Calculated properties

Task: estimate the DFT (LDA) result for orthorhombic Au3Al (space group Imm2).
Answer: density of electronic states g(E) within roughly 0.2 eV on either side of the Fermi level 0.282 states/eV per atom and average v_F 10.03 10⁵ m/s

Q: What does DFT-HSE06 give for tetragonal FePdPt2 (space group P4/mmm) (-0.75% uniaxial strain along [110])?
A: The density of electronic states g(E) within roughly 0.2 eV on either side of the Fermi level is 0.424 states/eV per atom, the largest single-site spin moment (m_max) is 3.833 μB, the E_strained − E_unstrained is 0.795 meV atom⁻¹ and the σ (uniaxial, tension positive) is -2.220 GPa.

Task: estimate the MS2 result for trigonal YGa2Ge2 (space group P-3m1) (on the lattice of YAl2Ge2).
Answer: density of electronic states g(E) within roughly 0.2 eV on either side of the Fermi level 0.348 states/eV per atom

Task: estimate the DFT-HSE06 result for orthorhombic CsVTe3 (space group C2221).
Answer: density of electronic states g(E) within roughly 0.2 eV on either side of the Fermi level 0.174 states/eV per atom

Q: What does DFT-r2SCAN give for orthorhombic Sn2GeSi (space group Pmm2) (at 2 GPa)?
A: The density of electronic states g(E) within roughly 0.2 eV on either side of the Fermi level is 0.030 states/eV per atom.

Q: What does HISS give for hexagonal Be5Zr (space group P6/mmm)?
A: The density of electronic states g(E) within roughly 0.2 eV on either side of the Fermi level is 0.195 states/eV per atom.

Task: estimate the DFT-HSE06 result for tetragonal Ir5Ni (space group P4/mmm) (+1% biaxial strain in the (110) plane).
Answer: density of electronic states g(E) within roughly 0.2 eV on either side of the Fermi level 0.678 states/eV per atom, E_strained − E_unstrained 5.424 meV atom⁻¹ and ⟨σ_∥⟩ (tension positive) 6.216 GPa

Q: What does vdW-DF-cx give for CaAlF6 (space group Fm-3m)?
A: The density of electronic states g(E) within roughly 0.2 eV on either side of the Fermi level is 1.418 states/eV per atom, the Hill-averaged shear modulus G_H is 19.78 GPa, the Young's modulus (Voigt–Reuss–Hill average) is 53.02 GPa, the C11 is 138.2 GPa, the C12 is 13.87 GPa and the C44 is 6.82 GPa.